Relaxed structures from a DFT study of Cu on Ga's site at the Ga core of the 30° Shockley partial in GaP (F-43m)

They can include metastable forms and reference structures, such as a clean host or a free molecule. Learned potentials proposed many of the starting structures, and made any amorphous part.

The defect in the perfect supercell (CuGa287P288, charge +3, net moment 1 μB), relaxed in r2SCAN:
576
Lattice="20.0321 -18.8864 0 20.0321 18.8864 0 0 0 15.4207" pbc="T T T"
P 20.031 -16.525 -0.001
Ga 22.26 -15.739 0
P 15.582 -13.376 -0.001
P 22.258 -13.377 0
Ga 17.809 -12.59 0
Ga 24.486 -12.592 0
P 17.808 -10.228 -0.001
P 24.485 -10.23 0
Ga 13.356 -9.444 -0.001
Ga 20.035 -9.442 0
Ga 26.713 -9.443 -0.001
P 13.356 -7.081 -0.001
P 20.034 -7.081 0
Ga 8.902 -6.298 -0.001
Ga 15.582 -6.295 0
Ga 22.261 -6.293 0
P 8.902 -3.936 -0.001
P 15.581 -3.933 0
P 22.259 -3.933 0
Ga 4.452 -3.148 -0.002
Ga 11.128 -3.15 -0.001
Ga 17.806 -3.146 0
Ga 24.484 -3.147 -0.001
P 4.45 -0.788 0
P 11.128 -0.787 0
P 17.806 -0.784 0
P 24.484 -0.786 0
P 37.836 -0.786 -0.001
Ga 0.002 0.001 -0.001
Ga 6.677 -0.002 0
Ga 13.353 -0.002 0
Ga 20.032 0.002 -0.001
Ga 33.387 -0.002 -0.001
P 6.676 2.36 0
P 13.353 2.363 0
P 20.031 2.362 0
P 26.709 2.36 -0.001
Ga 8.902 3.145 0
Ga 15.579 3.149 -0.001
Ga 22.257 3.149 -0.001
Ga 28.934 3.145 -0.001
Ga 35.615 3.148 -0.001
P 8.903 5.509 0
P 22.257 5.509 -0.001
Ga 11.127 6.296 -0.001
Ga 17.805 6.297 -0.001
Ga 24.482 6.295 -0.002
Ga 31.161 6.294 -0.001
P 24.482 8.656 -0.001
P 26.708 11.803 -0.001
P 22.254 14.952 -0.001
Ga 18.921 -15.737 1.927
P 18.92 -13.376 1.927
P 25.596 -13.379 1.928
Ga 14.469 -12.591 1.927
Ga 21.147 -12.59 1.928
P 14.469 -10.229 1.926
P 21.146 -10.229 1.927
P 27.822 -10.231 1.927
Ga 10.016 -9.445 1.926
Ga 16.695 -9.442 1.927
Ga 23.373 -9.443 1.928
P 10.016 -7.083 1.927
P 16.696 -7.08 1.927
P 23.376 -7.083 1.926
P 30.053 -7.081 1.923
Ga 12.242 -6.297 1.927
Ga 18.922 -6.293 1.928
Ga 25.603 -6.294 1.927
Ga 32.285 -6.301 1.899
P 5.562 -3.936 1.927
P 12.241 -3.934 1.927
P 18.92 -3.932 1.928
P 25.6 -3.935 1.926
P 32.274 -3.936 1.924
Ga 27.825 -3.15 1.924
Ga 7.789 -3.15 1.927
Ga 14.467 -3.148 1.927
Ga 21.145 -3.146 1.927
Ga 34.498 -3.146 1.926
P 1.111 -0.786 1.927
P 7.788 -0.788 1.927
P 14.467 -0.785 1.927
P 21.145 -0.785 1.928
P 27.824 -0.789 1.926
P 34.5 -0.785 1.927
Ga 3.339 0 1.927
Ga 10.014 -0.003 1.927
Ga 16.692 0.001 1.927
Ga 23.37 0.001 1.926
Ga 30.048 -0.005 1.927
Ga 36.726 0.003 1.927
P 3.337 2.36 1.927
P 10.014 2.36 1.928
P 16.692 2.364 1.927
P 23.37 2.361 1.927
P 30.05 2.358 1.925
P 36.726 2.363 1.927
Ga 5.564 3.146 1.928
Ga 12.239 3.145 1.927
Ga 18.918 3.149 1.927
Ga 25.595 3.147 1.926
Ga 32.275 3.147 1.926
P 12.239 5.511 1.927
P 18.918 5.51 1.927
P 25.596 5.508 1.927
P 32.275 5.509 1.926
Ga 7.789 6.293 1.928
Ga 14.461 6.3 1.921
Ga 21.144 6.296 1.927
Ga 27.822 6.293 1.926
P 14.461 8.667 1.921
P 21.142 8.657 1.926
P 27.822 8.655 1.926
Ga 10.016 9.445 1.926
Ga 16.688 9.446 1.923
Ga 23.369 9.443 1.926
P 16.682 11.806 1.922
P 23.367 11.803 1.926
Ga 18.913 12.595 1.92
Ga 25.595 12.59 1.926
P 18.915 14.954 1.926
Ga 21.145 15.741 1.926
P 20.032 -16.524 3.855
Ga 22.258 -15.739 3.855
P 15.582 -13.375 3.854
P 22.257 -13.378 3.855
Ga 17.808 -12.589 3.855
Ga 24.483 -12.593 3.855
P 11.13 -10.23 3.854
P 17.808 -10.228 3.854
P 24.484 -10.231 3.855
Ga 13.356 -9.443 3.854
Ga 20.034 -9.442 3.855
Ga 26.709 -9.445 3.855
P 13.356 -7.081 3.855
P 20.036 -7.081 3.855
P 26.712 -7.084 3.855
Ga 8.901 -6.298 3.854
Ga 15.582 -6.294 3.855
Ga 22.262 -6.293 3.855
Ga 28.937 -6.296 3.853
P 8.901 -3.936 3.854
P 15.581 -3.932 3.855
P 22.261 -3.934 3.855
P 28.937 -3.936 3.854
P 35.611 -3.932 3.854
Ga 4.45 -3.148 3.854
Ga 11.127 -3.15 3.854
Ga 17.806 -3.145 3.855
Ga 24.485 -3.147 3.854
Ga 31.161 -3.149 3.854
P 4.449 -0.788 3.855
P 11.127 -0.788 3.855
P 17.805 -0.783 3.855
P 24.485 -0.787 3.855
P 31.163 -0.788 3.854
P 37.838 -0.785 3.854
Ga 0 0.002 3.855
Ga 6.676 -0.002 3.855
Ga 13.352 -0.001 3.854
Ga 20.032 0.002 3.855
Ga 26.709 -0.001 3.854
Ga 33.388 0.002 3.854
P 6.676 2.359 3.855
P 13.352 2.362 3.855
P 20.031 2.363 3.855
P 26.71 2.359 3.854
P 33.388 2.363 3.854
Ga 8.9 3.145 3.856
Ga 15.577 3.15 3.852
Ga 22.257 3.149 3.854
Ga 28.935 3.144 3.854
Ga 35.614 3.15 3.854
P 8.901 5.507 3.855
P 15.576 5.515 3.852
P 22.256 5.509 3.854
P 28.937 5.506 3.853
Ga 11.125 6.294 3.856
Ga 17.803 6.297 3.853
Ga 24.483 6.295 3.854
Ga 31.162 6.295 3.854
P 11.127 8.656 3.855
P 17.802 8.659 3.853
P 24.482 8.655 3.854
Ga 13.351 9.445 3.851
Ga 20.029 9.445 3.852
Ga 26.708 9.441 3.854
P 13.353 11.805 3.851
P 20.024 11.805 3.851
P 26.707 11.802 3.854
Ga 15.576 12.594 3.851
Ga 22.254 12.593 3.851
P 22.254 14.952 3.854
Ga 17.805 15.742 3.854
Ga 18.92 -15.737 5.782
P 18.92 -13.376 5.782
P 25.596 -13.379 5.782
Ga 14.47 -12.589 5.781
Ga 21.146 -12.59 5.782
P 14.47 -10.228 5.782
P 21.146 -10.229 5.782
P 27.822 -10.232 5.782
Ga 10.016 -9.445 5.781
Ga 16.696 -9.441 5.782
Ga 23.372 -9.444 5.783
P 10.015 -7.084 5.782
P 16.697 -7.08 5.783
P 23.374 -7.083 5.783
P 30.048 -7.084 5.783
Ga 12.241 -6.296 5.782
Ga 18.924 -6.292 5.783
Ga 25.599 -6.295 5.783
Ga 32.269 -6.293 5.781
P 5.561 -3.936 5.782
P 12.241 -3.934 5.782
P 18.921 -3.932 5.783
P 25.599 -3.936 5.783
P 32.275 -3.934 5.783
Ga 7.788 -3.15 5.782
Ga 14.466 -3.147 5.782
Ga 21.147 -3.146 5.782
Ga 27.823 -3.148 5.782
Ga 34.501 -3.145 5.782
P 1.112 -0.786 5.782
P 7.788 -0.789 5.782
P 14.466 -0.785 5.783
P 21.145 -0.786 5.782
P 27.824 -0.788 5.783
P 34.5 -0.785 5.782
Ga 3.338 0 5.782
Ga 10.014 -0.002 5.782
Ga 16.691 0.003 5.782
Ga 23.371 0.001 5.782
Ga 30.049 -0.001 5.782
Ga 36.727 0.003 5.782
P 3.338 2.361 5.782
P 10.014 2.359 5.783
P 16.69 2.367 5.782
P 23.371 2.361 5.782
P 30.051 2.36 5.782
P 36.726 2.363 5.782
Ga 5.563 3.146 5.782
Ga 12.238 3.146 5.782
Ga 18.917 3.149 5.782
Ga 25.596 3.146 5.781
Ga 32.276 3.149 5.781
P 12.239 5.508 5.783
P 18.916 5.511 5.782
P 25.597 5.507 5.781
P 32.276 5.51 5.781
Ga 7.788 6.293 5.782
Ga 14.463 6.296 5.781
Ga 21.143 6.297 5.781
Ga 27.823 6.292 5.781
P 14.465 8.658 5.781
P 21.141 8.658 5.781
P 27.823 8.653 5.781
Ga 10.014 9.441 5.782
Ga 16.69 9.445 5.781
Ga 23.368 9.444 5.78
P 16.69 11.806 5.781
P 23.364 11.803 5.78
Ga 18.916 12.595 5.78
Ga 25.592 12.59 5.781
P 18.918 14.954 5.782
Ga 21.144 15.741 5.782
P 20.032 -16.524 7.709
Ga 22.259 -15.738 7.709
P 15.583 -13.375 7.709
P 22.258 -13.378 7.709
Ga 17.809 -12.589 7.709
Ga 24.484 -12.592 7.71
P 11.13 -10.23 7.709
P 17.809 -10.227 7.71
P 24.484 -10.231 7.71
Ga 13.356 -9.443 7.709
Ga 20.035 -9.441 7.71
Ga 26.709 -9.446 7.71
P 13.356 -7.081 7.71
P 20.037 -7.08 7.712
P 26.713 -7.084 7.712
Ga 8.901 -6.298 7.708
Ga 15.582 -6.294 7.71
Ga 22.263 -6.293 7.711
Ga 28.937 -6.296 7.712
P 8.901 -3.936 7.71
P 15.581 -3.932 7.71
P 22.261 -3.934 7.711
P 28.938 -3.936 7.713
P 35.611 -3.933 7.71
Ga 4.45 -3.147 7.71
Ga 11.127 -3.15 7.71
Ga 17.806 -3.145 7.71
Ga 24.486 -3.146 7.71
Ga 31.163 -3.15 7.713
P 4.45 -0.788 7.71
P 11.127 -0.787 7.71
P 17.805 -0.783 7.71
P 24.485 -0.787 7.71
P 31.164 -0.788 7.711
P 37.838 -0.785 7.709
Ga 0.001 0.002 7.709
Ga 6.676 -0.001 7.71
Ga 13.352 -0.001 7.71
Ga 20.031 0.002 7.709
Ga 26.709 -0.001 7.71
Ga 33.389 0.002 7.709
P 6.676 2.359 7.71
P 13.352 2.362 7.711
P 20.031 2.363 7.709
P 26.71 2.359 7.71
P 33.389 2.363 7.709
Ga 8.901 3.146 7.709
Ga 15.577 3.149 7.711
Ga 22.257 3.149 7.709
Ga 28.936 3.144 7.709
Ga 35.615 3.15 7.708
P 8.902 5.507 7.71
P 15.577 5.514 7.711
P 22.256 5.509 7.709
P 28.937 5.506 7.71
Ga 11.126 6.295 7.709
Ga 17.803 6.297 7.71
Ga 24.483 6.295 7.708
Ga 31.162 6.294 7.708
P 11.127 8.656 7.71
P 17.803 8.658 7.709
P 24.482 8.656 7.708
Ga 13.351 9.445 7.71
Ga 20.029 9.445 7.709
Ga 26.708 9.441 7.708
P 13.353 11.805 7.711
P 20.025 11.805 7.71
P 26.706 11.802 7.708
Ga 15.576 12.593 7.71
Ga 22.254 12.593 7.709
P 22.255 14.952 7.709
Ga 17.805 15.742 7.709
Ga 18.922 -15.737 9.636
P 18.921 -13.376 9.637
P 25.596 -13.379 9.637
Ga 14.47 -12.591 9.636
Ga 21.148 -12.59 9.637
P 14.469 -10.229 9.637
P 21.147 -10.229 9.638
P 27.822 -10.231 9.637
Ga 10.016 -9.445 9.636
Ga 16.696 -9.442 9.637
Ga 23.375 -9.443 9.637
P 10.015 -7.083 9.637
P 16.695 -7.08 9.638
P 23.377 -7.082 9.641
P 30.052 -7.082 9.643
Ga 12.241 -6.296 9.637
Ga 18.922 -6.293 9.637
Ga 25.605 -6.293 9.638
P 5.562 -3.936 9.637
P 12.241 -3.934 9.637
P 18.92 -3.932 9.637
P 25.6 -3.935 9.64
P 32.274 -3.94 9.645
Ga 7.789 -3.15 9.637
Ga 14.467 -3.148 9.637
Ga 21.145 -3.145 9.638
Ga 27.826 -3.15 9.64
Ga 34.498 -3.147 9.639
P 1.112 -0.786 9.637
P 7.789 -0.788 9.637
P 14.467 -0.785 9.638
P 21.145 -0.785 9.637
P 27.824 -0.789 9.639
P 34.5 -0.785 9.637
Ga 3.339 0 9.637
Ga 10.014 -0.002 9.637
Ga 16.692 0.002 9.637
Ga 23.37 0.001 9.637
Ga 30.049 -0.007 9.637
Ga 36.727 0.002 9.636
P 3.338 2.361 9.637
P 10.014 2.361 9.638
P 16.692 2.365 9.638
P 23.37 2.361 9.637
P 30.051 2.358 9.639
P 36.727 2.363 9.636
Ga 5.564 3.146 9.637
Ga 12.239 3.146 9.638
Ga 18.918 3.149 9.637
Ga 25.596 3.147 9.636
Ga 32.275 3.147 9.635
P 12.24 5.511 9.638
P 18.918 5.511 9.637
P 25.596 5.508 9.636
P 32.276 5.509 9.637
Ga 7.789 6.293 9.637
Ga 14.463 6.298 9.64
Ga 21.144 6.296 9.636
Ga 27.822 6.293 9.636
P 14.463 8.662 9.638
P 21.143 8.657 9.636
P 27.822 8.655 9.636
Ga 10.015 9.443 9.639
Ga 16.688 9.446 9.638
Ga 23.369 9.443 9.635
P 16.683 11.805 9.64
P 23.367 11.803 9.636
Ga 18.913 12.595 9.639
Ga 25.594 12.59 9.636
P 18.915 14.953 9.637
Ga 21.144 15.741 9.637
Ga 32.285 -6.305 9.662
P 20.032 -16.524 11.564
Ga 22.26 -15.739 11.564
P 15.582 -13.376 11.564
P 22.259 -13.377 11.565
Ga 17.809 -12.59 11.564
Ga 24.487 -12.592 11.564
P 11.129 -10.23 11.564
P 17.808 -10.228 11.565
P 24.485 -10.23 11.566
Ga 13.356 -9.444 11.564
Ga 20.035 -9.442 11.565
Ga 26.714 -9.443 11.565
P 13.355 -7.081 11.565
P 20.035 -7.081 11.566
P 26.719 -7.083 11.571
Ga 8.902 -6.297 11.564
Ga 15.581 -6.295 11.565
Ga 22.261 -6.293 11.565
Ga 28.96 -6.303 11.586
P 8.902 -3.935 11.565
P 15.581 -3.933 11.565
P 22.259 -3.933 11.566
P 28.942 -3.939 11.57
P 35.603 -3.939 11.569
Ga 31.175 -3.165 11.587
Ga 4.451 -3.148 11.564
Ga 11.128 -3.15 11.565
Ga 17.806 -3.146 11.565
Ga 24.484 -3.147 11.566
P 4.45 -0.787 11.565
P 11.128 -0.786 11.565
P 17.806 -0.784 11.565
P 24.484 -0.786 11.565
P 31.164 -0.791 11.569
P 37.836 -0.787 11.564
Ga 0.002 0.001 11.564
Ga 6.678 -0.002 11.565
Ga 13.353 -0.002 11.566
Ga 20.031 0.002 11.565
Ga 26.709 0 11.565
Ga 33.387 -0.001 11.564
P 6.677 2.361 11.565
P 13.354 2.363 11.566
P 20.031 2.363 11.565
P 26.709 2.36 11.565
P 33.388 2.363 11.564
Ga 8.903 3.145 11.565
Ga 15.579 3.149 11.566
Ga 22.257 3.149 11.564
Ga 28.934 3.145 11.563
Ga 35.615 3.148 11.563
P 8.903 5.51 11.565
P 15.579 5.514 11.566
P 22.257 5.509 11.564
P 28.936 5.508 11.564
Ga 11.128 6.296 11.565
Ga 17.805 6.297 11.565
Ga 24.483 6.295 11.563
Ga 31.161 6.294 11.563
P 11.129 8.662 11.567
P 17.803 8.659 11.565
P 24.482 8.656 11.564
Ga 20.03 9.444 11.564
Ga 26.708 9.441 11.563
Ga 13.349 9.472 11.566
P 13.307 11.827 11.63
P 20.026 11.804 11.564
P 26.707 11.803 11.564
Ga 15.543 12.583 11.569
Ga 22.255 12.592 11.564
P 22.255 14.952 11.564
Ga 17.802 15.738 11.564
Ga 18.922 -15.74 13.492
P 18.919 -13.377 13.492
P 25.598 -13.375 13.493
Ga 14.47 -12.591 13.492
Ga 21.148 -12.591 13.492
P 14.469 -10.229 13.492
P 21.146 -10.229 13.493
P 27.826 -10.225 13.493
Ga 10.015 -9.445 13.492
Ga 16.696 -9.443 13.492
Ga 23.374 -9.443 13.493
Ga 30.056 -9.416 13.49
P 10.015 -7.083 13.492
P 16.695 -7.08 13.493
P 23.374 -7.082 13.493
P 30.127 -7.058 13.491
Ga 12.242 -6.297 13.492
Ga 18.921 -6.294 13.493
Ga 25.602 -6.294 13.493
Cu 32.276 -6.284 13.49
P 32.271 -4.005 13.499
P 5.562 -3.936 13.492
P 12.241 -3.934 13.493
P 18.919 -3.932 13.493
P 25.598 -3.934 13.493
Ga 34.474 -3.161 13.492
Ga 7.79 -3.15 13.492
Ga 14.467 -3.148 13.493
Ga 21.145 -3.146 13.493
Ga 27.825 -3.15 13.494
P 1.111 -0.786 13.492
P 7.789 -0.787 13.493
P 14.467 -0.785 13.493
P 21.145 -0.785 13.493
P 27.823 -0.788 13.492
P 34.495 -0.789 13.492
Ga 3.341 0 13.492
Ga 10.015 -0.003 13.493
Ga 16.692 0.001 13.493
Ga 23.37 0.001 13.492
Ga 30.049 -0.004 13.492
Ga 36.727 -0.004 13.492
P 3.339 2.362 13.493
P 10.015 2.362 13.493
P 16.692 2.364 13.493
P 23.37 2.362 13.492
P 30.049 2.361 13.492
P 36.724 2.361 13.492
Ga 5.567 3.147 13.493
Ga 12.24 3.146 13.493
Ga 18.919 3.149 13.492
Ga 25.595 3.148 13.492
Ga 32.275 3.146 13.492
P 12.24 5.513 13.493
P 18.918 5.51 13.492
P 25.596 5.508 13.492
P 32.275 5.509 13.492
Ga 7.796 6.295 13.493
Ga 14.464 6.299 13.492
Ga 21.144 6.296 13.492
Ga 27.821 6.294 13.491
P 14.461 8.667 13.49
P 21.143 8.657 13.492
P 27.822 8.655 13.492
Ga 16.689 9.446 13.491
Ga 23.369 9.443 13.491
P 16.681 11.807 13.491
P 23.367 11.803 13.491
Ga 18.913 12.593 13.49
Ga 25.595 12.59 13.491
P 18.914 14.952 13.492
Ga 21.146 15.74 13.491
P 11.13 -10.23 15.419
P 26.719 -7.082 15.417
Ga 28.961 -6.303 15.396
P 28.942 -3.939 15.418
P 35.605 -3.935 15.418
Ga 31.174 -3.16 15.4
P 31.163 -0.789 15.418
Ga 26.709 0 15.419
P 33.388 2.363 15.419
P 15.578 5.514 15.419
P 28.936 5.508 15.419
P 11.129 8.663 15.417
P 17.803 8.658 15.419
Ga 20.03 9.444 15.419
Ga 26.708 9.441 15.419
Ga 13.348 9.477 15.408
P 13.312 11.836 15.355
P 20.026 11.804 15.418
Ga 15.548 12.587 15.411
Ga 22.256 12.592 15.418
Ga 17.805 15.74 15.418
